Crystal  Space group  Method  Remark  Result
InGa6P3Sb4  R3m  N12  -  V/N 25 Å^3/atom
Na2TlSbO4  I-42m  BLYP  doubtful: it includes the strain energy of another functional's geometry  formation energy per atom -1.4 eV atom⁻¹